Crystal & System & Theory & Remark & Energy change on adsorption of the intact molecule (negative if bound) [eV] \\
\hline
a-HfO$_{2}$ slab with 6.7 surface OH per nm² & H2O adsorbed on a full inhibitor layer of 1-hexyne (bound by BuCCH + OH* → C6H9* + H2O; 5.0 per nm²), cell footprint 1.19 nm² & HSE06-D3(BJ)//r2SCAN+rVV10 & r2SCAN+rVV10 missed its lab check on layers' densities and losses; one patch of a glass that a learned potential made; the reference surface relaxed to a lower form & -0.82 \\